First-principles data

SiO2(101) (α-cristobalite) with a trimethylsilyl (TMS) coverage of 2.4 nm⁻², bound through O, and an OH coverage of 2.4 nm⁻², etch step (*O)Si(CH3)3 + HF(g) + MeOH(g) → (*O)SiF(CH3)2 + CH3OH(g) + CH4(g) (HF replacing CH3, with MeOH as the proton's relay), simulation cell with a 1.63 nm² cross-section parallel to the surface by ωB97M-V//r2SCAN+rVV10 (remark: not checked against measurements; a better way to the gas may need less) -> desorption energy of both gaseous products 0.94 eV